Calculated properties

compound  case  theory  remark  electronic energy change of the reaction, ΔE [eV]  ΔG_rxn (200 °C, each gas at 1 bar) [eV]  ΔG_rxn (300 °C, each gas at 1 bar) [eV]  ΔG_rxn (400 °C, each gas at 1 bar) [eV]
the reaction Ni(Me-amd)2(g) + 4 Zn(C2H5)2(g) → Ni(s) + 4 Zn(g) + 10 C2H4(g) + 4 HCN(g) + 7 H2(g)  Me-amd: N,N'-dimethylacetamidinate  r²SCAN+rVV10//rev-vdW-DF2  this method missed its lab check, putting depositions too far uphill  18.63  3.79  1.16  -1.47
reaction Ir(C2H4)2Cp(g) + 9/4 H2O(g) → Ir(s) + 7/8 CpH(g) + 7/4 C2H4(g) + 9/8 CO2(g) + 21/8 H2(g)  -  rev-vdW-DF2  this method missed its lab check, putting depositions too far uphill  0.81  -1.74  -2.15  -2.56
reaction 2 Co(iPr-amd)2(g) + 11 Al(CH3)3(g) + 19/2 H2(g) → Co2Al9(s) + 2 AlH2(iPr-amd)(g) + 6 CH3CHCH2(g) + 4 HCN(g) + 27 CH4(g)  iPr-amd: N,N'-diisopropylacetamidinate  RPBE//rev-vdW-DF2  this method missed its lab check, putting depositions too far uphill  -16.55  -24.47  -26.24  -27.91
reaction Ti(C6H6)2(g) + 2 SiH4(g) → TiSi2(s) + C6H6(g) + 3 C2H4(g) + H2(g)  -  rev-vdW-DF2  this method missed its lab check, putting depositions too far uphill  -1.26  -2.41  -2.71  -3.01
reaction Ni(CH2CHCH2)Cp(g) + 5 AlH3(N(CH3)3)(g) → NiAl3(s) + AlH2(CH2CHCH2)(g) + AlCp(g) + 5 N(CH3)3(g) + 13/2 H2(g)  -  rev-vdW-DF2  this method missed its lab check, putting depositions too far uphill  -0.56  -5.35  -6.28  -7.20
tungsten film growth reaction WCl6(g) + 6 HI(g) → W(s) + 3 I2(g) + 6 HCl(g)  -  r²SCAN+rVV10//rev-vdW-DF2  this method missed its lab check, putting depositions too far uphill  1.44  0.23  -0.04  -0.31
reaction Rh(C2H4)2(acac)(g) + 7/2 N2H4(g) → Rh(s) + 7 HCN(g) + 2 CO(g) + 11 H2(g)  acac: acetylacetonate  RPBE//rev-vdW-DF2  this method missed its lab check, putting depositions too far uphill  9.52  -3.62  -5.75  -7.91
reaction Co(iPr-amd)2(g) + SiH3N(CH3)2(g) → CoSi(s) + CH3NCH2(g) + 4 CH3CCH(g) + 2 CH3CN(g) + 8 H2(g) + N2(g)  iPr-amd: N,N'-diisopropylacetamidinate  optB88-vdW//rev-vdW-DF2  this method missed its lab check, putting depositions too far uphill  12.66  0.69  -1.36  -3.42